Formula & Space group & Method & Remark & Frequency of the lowest Γ-point optical mode (negative values denote imaginary frequencies) [1/cm] \\
\hline
TiCo5 & Cmmm & PBEsol & - & 156.4 \\
CsH$_2$I & Pmmn, no. 59 & r²SCAN+D3(BJ) & doubtful & -186.9 \\